DFT (PBE) predicts that rock-salt ScAs (Fm-3m) (+1% biaxial strain in the (001) plane) (remark: without LO-TO splitting) has a highest phonon wavenumber at q = 0 (without LO–TO splitting) of 237 cm-1.

DFT (PBEsol) predicts that Cu<sub>2</sub>InAlO<sub>4</sub> (P2/m, monoclinic) (-0.75% uniaxial strain along [010]) has a longest Al–X distance (X = first-shell neighbor) of 1.973 Å and a mean ε<sub>trans</sub> of 0.161 %.

optB88-vdW predicts that AuGaTe<sub>2</sub> (P3m1, trigonal) (+1% biaxial strain in the (0001) plane) has a volume of 33.1 A^3/atom.

PBE+D3(BJ) predicts that Bi<sub>4</sub>S<sub>3</sub>Te<sub>3</sub> (R3m, rhombohedral) (+1% uniaxial strain along [1-100]) (remark: doubtful: the gap is so narrow that the bands may be inverted) has an electron effective mass m* of 0.25 m_0.

DFT (LDA) predicts that scheelite-type TlTcO<sub>4</sub> has a θ<sub>D</sub> from elastic constants of 182.0 K.

DFT (PBE) predicts that CdZn<sub>3</sub>Te<sub>4</sub> (Amm2, orthorhombic) (+1.6% uniaxial strain along [001]) has a volume of 31.0 A^3/atom.

DFT (PBE) gives Si<sub>3</sub>CGe<sub>2</sub> (P3m1, trigonal) a bulk modulus K of 87 GPa.

DFT (PBEsol) gives SrMgGe (F-43m, cubic) an orientationally averaged effective hole mass (harmonic average) of 1.824 m_0, a G<sub>VRH</sub> of 19.84 GPa, a Young's modulus E in the Hill approximation of 50.82 GPa, a C<sub>11</sub> of 85.97 GPa and a C<sub>12</sub> of 14.92 GPa.

PBE0@PBE gives CdMg3O4 (P-4m2) a calculated E<sub>g</sub> (direct) of 3.910 eV.

DFT (r2SCAN) gives NbP (P6<sub>3</sub>/mmc, hexagonal) (started as NiAs type) (remark: doubtful) a mean magnitude of the group velocity on the Fermi surface of 3.097 10⁵ m/s.

MACE-MPA-0 (machine-learned potential) predicts that NbVCSi (P4/mmm, tetragonal) (remark: without LO-TO splitting) has a highest phonon wavenumber at q = 0 (without LO–TO splitting) of 484 cm-1.

DFT (r2SCAN) gives In2PSb (R3m) (at 8 GPa) a volume of 27.0 A^3/atom.

PBE+D3 gives In5P4As (I-4m2) a calculated E<sub>g</sub> (direct) of 0.217 eV.

DFT (PBE) gives Zr<sub>2</sub>V<sub>2</sub>WMo (C2/m, monoclinic) a lowest zone-center optical phonon frequency (negative if imaginary) of 143.8 cm-1.

DFT (LDA) gives Ga3PSb2 (Imm2) a G<sub>VRH</sub> of 40.04 GPa, a Young's modulus E in the Hill approximation of 99.58 GPa, a Poisson's ratio (Voigt–Reuss–Hill average) of 0.244, a H<sub>V</sub> (empirical estimate) of 6.046 GPa and a longitudinal sound speed in the polycrystalline material of 4.679 km s⁻¹.

TPSS predicts that NbMo (Pm-3m, cubic) has a DOS within ~0.2 eV of E<sub>F</sub> of 0.577 states/eV per atom and a mean magnitude of the group velocity on the Fermi surface of 8.459 10⁵ m/s.